[HSE06 on r²SCAN geometries] amorphous In-Ga oxide (In:Ga = 1:2), O atom (bonded to 1 In and 2 Ga; 2.72 Å from the defect) at interstitial H (charge -1; as H on metal; nearest metals Ga at 1.6 Å, Ga at 2.2 Å, Ga at 2.6 Å, In at 2.8 Å and Ga at 3.1 Å) (remark: such values missed their lab check; a learned potential made the glass; usually not the lowest form at this charge): ¹⁷O quadrupolar coupling constant C_Q = -4.80 MHz